PET-MAD-S 1.6+D3(BJ) (machine-learned potential) predicts that HfZrSSe3 (Cm) (remark: without LO-TO splitting) has a top optical phonon of 299 cm-1.

MACE-MPA-0 (machine-learned potential) gives YBiSe (P4/nmm) (remark: without LO-TO splitting) a top optical phonon of 164 cm-1.

MACE-MPA-0 (machine-learned potential) gives Ru2CuAl6 (C2/m) (remark: without LO-TO splitting) a top optical phonon of 403 cm-1.

Stillinger-Weber (force field) predicts that Cd3Zn2S2Se3 (R3m) (remark: without LO-TO splitting) has a top optical phonon of 439 cm-1.

PBEsol predicts that Zr3Ti2N5 (Immm) (remark: without LO-TO splitting) has a top optical phonon of 556 cm-1.

PBEsol predicts that NiO2F (C2221) (remark: without LO-TO splitting) has a top optical phonon of 1076 cm-1.

MACE-MPA-0 (machine-learned potential) gives calcium nickel silicide (CaNi4Si6) (I-42m) (remark: without LO-TO splitting) a top optical phonon of 421 cm-1.

PET-MAD-S 1.6 (machine-learned potential) predicts that potassium iridium sulfide (KIrS2) (P-3m1) (remark: without LO-TO splitting) has a top optical phonon of 319 cm-1.

PET-MAD-S 1.6 (machine-learned potential) gives tantalum molybdenum gallium carbide (Ta3MoGa2C2) (P3m1) (remark: without LO-TO splitting) a top optical phonon of 616 cm-1.

PBEsol gives CaY5Ru4 intermetallic (P4/mmm) (remark: without LO-TO splitting) a top optical phonon of 223 cm-1.

PBEsol gives Ca4In3 intermetallic (R-3) (remark: without LO-TO splitting) a top optical phonon of 230 cm-1.

PBEsol gives Ga3BN2P2 (P3m1) (remark: without LO-TO splitting) a top optical phonon of 865 cm-1.

PET-MAD-S 1.6 (machine-learned potential) gives YPt2In (P21/m) (remark: without LO-TO splitting) a top optical phonon of 178 cm-1.

SevenNet-0 (machine-learned potential) gives Ti5InBi2 intermetallic (I4/mcm) (remark: without LO-TO splitting) a top optical phonon of 315 cm-1.

MACE-MPA-0 (machine-learned potential) predicts that Ni3In4 (C2/m) (remark: without LO-TO splitting) has a top optical phonon of 204 cm-1.

EAM (force field) predicts that AgCu3Al3 (R3m) (remark: without LO-TO splitting) has a top optical phonon of 289 cm-1.